| crystal | symmetry | case | theory | remark | result |
|---|---|---|---|---|---|
| 4H-SiC | - | migration of the Al_Si–V_Si pair, path: the lowest for long-range travel within one plane, charge -1 | DFT-r2SCAN | a rival form or path lies close; the pair may not be bound; not checked against measurements | volume of migration, defined as +∂Em/∂p 10.7 Å3 |
| (110) face of CsCl-type ScAl with an isolated O adatom in each surface cell | - | simulation cell covering 128 Å² of surface | r²SCAN + Boltzmann transport | this method missed its lab check on pure metals; the bare face reconstructs in this cell | drift-momentum loss fraction 1 − p on electron scattering (specular = 0) 0.226; excess resistivity × film thickness per surface, thick-film limit, mean over current directions 8.53 μΩ cm nm; surface-scattering contribution to the resistivity–thickness product per surface, thick-film limit, current along [001] 7.25 μΩ cm nm; surface-scattering contribution to the resistivity–thickness product per surface, thick-film limit, current along [1-10] 9.78 μΩ cm nm; diffuse scattering cross section per defect 23.7 Å²; defect-induced increase in the resistivity-thickness product, scaled to a defect density of 1 nm⁻² 8.94 μΩ cm nm |
| tetragonal Al3Hf | I4/mmm | TiAl3 prototype, Pearson symbol tI8 | PBEsol + defect scattering theory | not checked against measurements; spin-orbit coupling would change it | residual resistivity per at.% excess Hf in the dilute limit, with Hf_Al antisites at the 2b Al site 8.28 uOhm cm |
| otherwise chlorine-terminated Si(001) 2x1 surface | - | reaction AsH3(g) → AsH2* + H* (dissociative adsorption) at the two atoms of one dimer (bare Si and bare Si), 2.36 nm² simulation cell | transition-state theory on rev-vdW-DF2//r²SCAN+rVV10 | r2SCAN+rVV10 missed its lab check on barriers | base-10 logarithm of the per-site rate (s⁻¹, per free site) of barrier crossing from the gas at 1 Torr and 800 °C 4.5; base-10 logarithm of the per-site rate (s⁻¹, per free site) of barrier crossing from the gas at 1 Torr and 1000 °C 4.3; lg(k/s⁻¹), adsorbed state → TS, at 400 °C 9.3; lg(k/s⁻¹), adsorbed state → TS, at 600 °C 10.1; lg(k/s⁻¹), adsorbed state → TS, at 800 °C 10.6; lg(k/s⁻¹), adsorbed state → TS, at 1000 °C 10.9 |
| the gas-phase dissociation Fe(CO)(NO)⁺ → Fe(CO) + NO⁺ | - | - | ωB97M-V//ωB97X-D3(BJ) | not checked against measurements; the double hybrid and the other functionals disagree; a ground state's spin is unsure; spin-contaminated | energy change on dissociation at 0 K 4.52 eV |
| P on In's site near the interface of Al2O3 on In-terminated InP(001) | - | 0.9 Å into the InP from interface 1, the upper cation-terminated (001) face of InP against Al2O3, at a site bonded to 3 O + 2 P | TASK | one site in one model; the same calculation in HSE06 missed its lab check | ε(0/-1) − E_VBM, InP 1.12 eV |
| clean (0001) facet of Ru | - | pentakis(dimethylamido)tantalum adsorbed on a full inhibitor layer of aniline (bound by aniline → C6H6N* + ½ H2; 1.9 per nm²), less one molecule per cell,, 1.57 nm² periodic slab model | transition-state theory on r²SCAN+rVV10 | not checked against measurements; with estimated vibrations | Arrhenius Ea for molecular desorption at 250 °C 1.27 eV; log10 of the pre-exponential factor for molecular desorption in s⁻¹ at 250 °C 19.6; common logarithm of k_des in s⁻¹ for the molecularly adsorbed species leaving intact at 150 °C 4.4; common logarithm of k_des in s⁻¹ for the molecularly adsorbed species leaving intact at 250 °C 7.4; common logarithm of k_des in s⁻¹ for the molecularly adsorbed species leaving intact at 350 °C 9.3 |
| tetragonal rutile SnO2 | - | boron substituting for tin, charge state -1, off-site B (interstitial–vacancy-like), free-carrier scattering neglected, defect concentration 1×10²⁰ cm⁻³ | PBEsol (partly with r²SCAN force constants) + T-matrix and Boltzmann transport | the same calculation in r2SCAN missed its lab check on dopants that give free carriers; the defect's scattering is probably a little low | average defect scattering rate of 1.5 THz phonons from the force-constant difference alone 5.3 ns⁻¹; average defect scattering rate of 2 THz phonons from the force-constant difference alone 23 ns⁻¹; average defect scattering rate of 3 THz phonons from the force-constant difference alone 120 ns⁻¹; average defect scattering rate of 4 THz phonons from the force-constant difference alone 150 ns⁻¹; average defect scattering rate of 6 THz phonons from the force-constant difference alone 150 ns⁻¹; average defect scattering rate of 8 THz phonons from the force-constant difference alone 140 ns⁻¹ |